gallium monosulfide, two-dimensional crystal, -1.2% biaxial strain in its plane / RPBE / ionization energy 6.2 eV